{"compound": "orthorhombic ordered LaGe0.5Si0.5", "space_group": "Amm2, orthorhombic", "method": "DFT-r2SCAN", "principal EFG component Vzz at the Ge site [×10²¹ V/m²]": -9.23, "EFG asymmetry parameter η at the Ge site": 0.61, "abs(CQ) for Ge [MHz]": 43.8, "frequency of the uppermost Ge NQR line [MHz]": 7.07, "principal EFG component Vzz at the Si site [×10²¹ V/m²]": -3.80, "EFG asymmetry parameter η at the Si site": 0.65}
{"compound": "Np2ClF6", "space_group": "Immm", "method": "r2SCAN+U", "principal EFG component Vzz at the Cl site [×10²¹ V/m²]": 7.78, "EFG asymmetry parameter η at the Cl site": 0.48, "abs(CQ) for Cl [MHz]": 15.4, "frequency of the uppermost Cl NQR line [MHz]": 7.96}
{"compound": "monoclinic Rb3PCl6", "space_group": "P21/c, monoclinic", "method": "r2SCAN+rVV10", "principal EFG component Vzz at the P site [×10²¹ V/m²]": 0.32, "EFG asymmetry parameter η at the P site": 0.17}
{"compound": "cubic Ba2RhCuZn6", "space_group": "Fm-3m, cubic", "method": "DFT-r2SCAN", "principal EFG component Vzz at the Ba site [×10²¹ V/m²]": 0.00, "principal EFG component Vzz at the Rh site [×10²¹ V/m²]": 0.00, "principal EFG component Vzz at the Cu site [×10²¹ V/m²]": 0.00, "principal EFG component Vzz at the Zn site [×10²¹ V/m²]": -12.1, "EFG asymmetry parameter η at the Zn site": 0.00, "abs(CQ) for Zn [MHz]": 35.6}
{"compound": "rhombohedral Li2CaMnI6", "space_group": "R3, rhombohedral", "method": "r2SCAN+U+rVV10", "principal EFG component Vzz at the Ca site [×10²¹ V/m²]": -0.019, "EFG asymmetry parameter η at the Ca site": 0.00, "abs(CQ) for Ca [MHz]": 0.019, "frequency of the uppermost Ca NQR line [MHz]": 0.004, "principal EFG component Vzz at the Mn site [×10²¹ V/m²]": -0.008, "EFG asymmetry parameter η at the Mn site": 0.00}
{"compound": "tetragonal CsNaMg2Sb2", "space_group": "P4mm, tetragonal", "method": "r2SCAN+rVV10", "principal EFG component Vzz at the Cs site [×10²¹ V/m²]": -3.42, "EFG asymmetry parameter η at the Cs site": 0.00, "abs(CQ) for Cs [MHz]": 0.284, "frequency of the uppermost Cs NQR line [MHz]": 0.061, "principal EFG component Vzz at the Na site [×10²¹ V/m²]": 1.15, "EFG asymmetry parameter η at the Na site": 0.00}
{"compound": "TiCuZnSn", "space_group": "Pmmm", "method": "DFT-r2SCAN", "principal EFG component Vzz at the Sn site [×10²¹ V/m²]": 17.7, "EFG asymmetry parameter η at the Sn site": 0.19}
{"compound": "PX-phase PbTiO3", "method": "DFT-r2SCAN", "principal EFG component Vzz at the Pb site [×10²¹ V/m²]": -37.4, "EFG asymmetry parameter η at the Pb site": 0.35, "principal EFG component Vzz at the Ti site [×10²¹ V/m²]": 1.40, "EFG asymmetry parameter η at the Ti site": 0.60, "abs(CQ) for Ti [MHz]": 8.38, "frequency of the uppermost Ti NQR line [MHz]": 1.73}
{"compound": "hexagonal Hf4AlC2O", "space_group": "P-6m2, hexagonal", "method": "DFT-r2SCAN", "principal EFG component Vzz at the Al site [×10²¹ V/m²]": -4.79, "EFG asymmetry parameter η at the Al site": 0.00, "abs(CQ) for Al [MHz]": 17.0, "frequency of the uppermost Al NQR line [MHz]": 5.09, "principal EFG component Vzz at the C site [×10²¹ V/m²]": 0.45, "EFG asymmetry parameter η at the C site": 0.00}
{"compound": "tetragonal PdTeI", "space_group": "P42/mmc, tetragonal", "method": "r2SCAN+rVV10", "principal EFG component Vzz at the Te site [×10²¹ V/m²]": 5.45, "EFG asymmetry parameter η at the Te site": 0.60, "principal EFG component Vzz at the I site [×10²¹ V/m²]": -43.2, "EFG asymmetry parameter η at the I site": 0.30, "abs(CQ) for I [MHz]": 718, "frequency of the uppermost I NQR line [MHz]": 212}
{"compound": "monoclinic SrAgGe2", "space_group": "P21/m, monoclinic", "method": "DFT-r2SCAN", "principal EFG component Vzz at the Sr site [×10²¹ V/m²]": -1.70, "EFG asymmetry parameter η at the Sr site": 0.99, "abs(CQ) for Sr [MHz]": 12.6, "frequency of the uppermost Sr NQR line [MHz]": 1.91, "principal EFG component Vzz at the Ag site [×10²¹ V/m²]": 7.24, "EFG asymmetry parameter η at the Ag site": 0.31}
{"compound": "double perovskite Sr2GdIrO6", "method": "DFT-r2SCAN", "principal EFG component Vzz at the Sr site [×10²¹ V/m²]": -4.33, "EFG asymmetry parameter η at the Sr site": 0.51, "abs(CQ) for Sr [MHz]": 31.9, "frequency of the uppermost Sr NQR line [MHz]": 5.21, "principal EFG component Vzz at the Gd site [×10²¹ V/m²]": 1.68, "EFG asymmetry parameter η at the Gd site": 0.89}